## amorphous HfO2 with 6.7 OH per nm², reaction O-H* + SiPh(OMe)3 → O-SiPh(OMe)2* + MeOH (SiPh(OMe)3 = trimethoxy(phenyl)silane), 1.19 nm² cell, gas at 10 Pa
transition-state theory on optB88-vdW//r2SCAN+rVV10 results
remark: r2SCAN+rVV10 missed its lab check on sticking probabilities; one patch of a glass that a learned potential made; the saddle covers only part of the step
log10 of the back-reaction rate constant in s⁻¹ at 250 °C: 7.8
lg of the reactive collision probability at the surface at 250 °C: -0.1

## O₃ adsorbate on a clean NiSi(010) substrate, space group Pnma (No. 62, standard setting), b shortest, not dissociated, surface concentration 0.89E14 cm-2
rev-vdW-DF2 results
remark: may include a relaxation of the slab itself; the thin slab distorts; the surface is metastable, as it has a lower form; at best metastable, as a reacted form is lower in r2SCAN+rVV10
closest bonding distance of adsorbate O to surface Si: 1.71 Å

## sinoite (Si₂ON₂), point defect La_Si
r2SCAN with HSE06 band edges results
remark: the carriers may be the host's own; such peaks were too low in GaN; this method missed its lab check on levels
luminescence peak if a centre of charge 0 captures an electron radiatively: 2.98 eV

## CH₃CH₂CH₂CH₂ adsorbed on Ru/Si-terminated CsCl-type RuSi(110)
rev-vdW-DF2 results
net Bader charge of the adsorbate: -0.18 e
work-function difference between the surface with and without the adsorbate, one adsorbate per 0.97 nm²: -0.50 eV
top harmonic vibrational frequency of the adsorbed species: 3007 cm^-1

## gaseous TeO2F2⁺, doublet, cation of: difluorodioxotellurium
ωB97X-D3(BJ) results
zero-point vibrational energy: 0.259 eV
lowest harmonic vibrational wavenumber: 151 cm^-1
highest harmonic frequency ω_max: 948 cm^-1

## tetragonal (P42/nmc) phase of Hf₀.₅Zr₀.₅O₂ doped with Fe on 18.8% of cation sites, with 4.69% of the O sites vacant for charge compensation, zero pressure, one Hf₁₃Zr₁₃Fe₆O₆₁ SQS
r2SCAN+rVV10 results
remark: this method missed its lab check; the tetragonal cell is distorted, and is tetragonal only on average
⟨ε^S⟩, static relative permittivity: 28.7
lowest principal static dielectric constant at constant strain: 22.3
intermediate principal static dielectric constant at constant strain: 28.1
largest principal static relative permittivity ε^S: 35.7

## gas-phase dissociative electron attachment e⁻ + ZrCp(OH) → Zr(OH) + Cp⁻
B2GP-PLYP-D3(BJ)//ωB97X-D3(BJ) results
remark: not checked against measurements; spin-contaminated
thermochemical threshold at 0 K: 2.91 eV

## amorphous phase of In-Ga-Zn-O with 2:1:1 cation stoichiometry, O atom (bonded to 3 In; 3.10 Å from the defect) at interstitial H (charge -1; as H on metal; nearest metals Zn at 1.6 Å, In at 1.8 Å, In at 3.2 Å, In at 3.4 Å and Ga at 3.5 Å)
HSE06 on r2SCAN geometries results
remark: such values missed their lab check; a learned potential made the glass; usually not the lowest form at this charge; includes a lasting rearrangement of the glass
electric quadrupole coupling constant C_Q of the O-17 nucleus: 4.28 MHz